First-principles data

Task: estimate the v2-sregTM result for Hf5S2Se6Te2 in P3m1 (+2.4% biaxial strain in the (0001) plane).
Answer: average DOS within approximately ±0.4 eV of the Fermi level 0.186 states/eV per atom

Task: estimate the r2SCAN+D3(BJ) result for C20H12As4S4 in C2/c, no. 15.
Answer: mass per unit volume 2.080 g/cm³, average nearest-neighbour interatomic distance 1.344 Å, unit-cell edge length b 9.340 Å, lattice parameter c 20.20 Å, cell angle beta (conventional cell) 101.6 deg and average distance from the As site to the atoms in its nearest-neighbour shell 1.887 Å

Q: What does TPSSh give for In3Ga2P2As3 in Imm2, no. 44?
A: The computed band-gap energy is 0.83 eV.

Q: What does optB88-vdW+SOC give for L12 Fe3Ga in Pm-3m, no. 221 (-1% uniaxial strain along [110])?
A: The magnetic moment is 1.71 μB/atom.

Task: estimate the HSE06 result for BeAg2GeTe3S in P1 (on the lattice of BeAg2SnTe3S).
Answer: average nearest-neighbour interatomic distance 2.428 Å and ⟨d_NN⟩ (Ge site, 4-fold coordination) 2.555 Å

Q: What does r2SCAN+rVV10 give for VRuGa in P6_3/mmc, no. 194?
A: The average DOS within approximately ±0.2 eV of the Fermi level is 0.652 states/eV per atom.

Q: What does r2SCAN-L give for YbCuGe in P6_3/mmc, no. 194?
A: The average DOS within approximately ±0.2 eV of the Fermi level is 0.472 states/eV per atom.

Task: estimate the SG4 result for BaSrRhGe in R3m (-3% biaxial strain in the (0001) plane, other dimensions held).
Answer: average DOS within approximately ±0.2 eV of the Fermi level 1.042 states/eV per atom, strain-induced change in total energy 19.26 meV atom⁻¹ and ⟨σ_∥⟩ (tension positive) -3.191 GPa

Task: estimate the r2SCAN result for Na2SiSe3 in Cmc2_1, no. 36 (+1% biaxial strain in the (001) plane).
Answer: computed band-gap energy 2.68 eV

Task: estimate the r2SCAN result for MnCo7 in P-6m2, no. 187.
Answer: average DOS within approximately ±0.2 eV of the Fermi level 0.856 states/eV per atom, degree of spin polarisation around E_F -67.85 % and largest single-site spin moment (m_max) 3.409 μ_B

Q: What does PBEsol give for AgAuGa2Se4 in Aem2, no. 39?
A: The formation enthalpy is -0.32 eV/atom.

Task: estimate the DD-r2SCANH result for La2MoWN6 in R3, no. 146 (on the lattice of Lu2MoWN6).
Answer: strong-absorption onset (α = 10 μm⁻¹) 2.178 eV, reflectance (589 nm) 39.69 %, refractive index at 589 nm 4.366, extinction coefficient κ (λ = 589 nm) 0.405, refractive index at 193 nm 1.907 and extinction coefficient κ (λ = 193 nm) 1.420

Task: estimate the r2SCAN result for Ba2HfSTe2Se in Immm.
Answer: formation enthalpy -1.96 eV/atom

Task: estimate the PET-OMat-S (machine-learned potential) result for α-Ti (remark: without LO-TO splitting).
Answer: highest optical phonon frequency at Γ 241 cm⁻¹

Task: estimate the PBEsol result for MoCo5 in Cmmm, no. 65 (remark: doubtful).
Answer: mass per unit volume 9.865 g/cm³ and unit-cell edge length b 10.57 Å

Q: What does optPBE-vdW give for Sc2PSe in Pmmn, no. 59 (-0.75% biaxial strain in the (001) plane)?
A: The average DOS within approximately ±0.2 eV of the Fermi level is 0.358 states/eV per atom, the strain-induced change in total energy is 1.381 meV atom⁻¹ and the ⟨σ_∥⟩ (tension positive) is -1.424 GPa.

Q: What does LDA give for Bi2ScSbTe6 in Pm, no. 6 (remark: doubtful)?
A: The m_e* is 0.27 m_e.

Task: estimate the HSE06 result for BaYFe4P4 in P4/mmm, no. 123 (at 3 GPa).
Answer: elastic stiffness c33 170.2 GPa, elastic stiffness c44 90.31 GPa, Hill-averaged Poisson ratio 0.205, aggregate compressional wave velocity V_P 6.584 km/s, transverse wave speed c_T in a polycrystalline solid 4.012 km/s and θ_D^el 533.8 K

Task: estimate the SevenNet-l3i5 (machine-learned potential) result for CoPtAg2Al4 in P4mm, no. 99.
Answer: mean atomic volume 14.9 Å3/atom

Task: estimate the rMS-RPBEl result for Pb2CdSSe2 in I4mm, no. 107 (+1.6% biaxial strain in the (001) plane).
Answer: computed band-gap energy 0.21 eV

Task: estimate the PBEsol result for Ca2GeSb2 in Cmc2_1, no. 36.
Answer: formation enthalpy -0.66 eV/atom

Q: What does r2SCAN0 give for As3Cl14Br in I4/m?
A: The computed min. direct gap is 2.593 eV.

Task: estimate the M06-SX result for La3HfN2 in I4/mmm.
Answer: average DOS within approximately ±0.2 eV of the Fermi level 0.568 states/eV per atom

Task: estimate the SG4 result for La4Ni6Au2SiGe7 in I-42m, no. 121.
Answer: average DOS within approximately ±0.4 eV of the Fermi level 0.559 states/eV per atom